Compound & Space group & System & Functional & Remark & Result \\
\hline
Br1 I1 K2 & P4/mmm & - & DFT (LDA) & - & electron effective mass 0.32 m_e \\
Ge1 Ni7 & P-6m2 & (0001)-plane biaxial strain: +3.6%, cell clamped out of plane & DFT-r2SCAN & doubtful & elastic strain energy 37.43 meV atom⁻¹; ⟨σ_∥⟩ (tension positive) 14.13 GPa \\
Ag4 Ba2 Ga1 In3 & P-4m2 & uniaxial strain ε = +1% along [110] & MACE-MPA-0 (machine-learned potential) & - & V/N 27.3 A^3/atom \\
PuSi3 & P4/mmm & - & DFT-PBEsol & - & near-Fermi-level density of states (DOS, window half-width ≈ 0.4 eV) 0.926 states/eV per atom; VRH shear modulus G 94.33 GPa; isotropic Young's modulus in the Voigt–Reuss–Hill (VRH) scheme 222.6 GPa; single-crystal elastic constant C11 231.6 GPa; single-crystal elastic constant C12 58.39 GPa; single-crystal elastic constant C13 61.99 GPa \\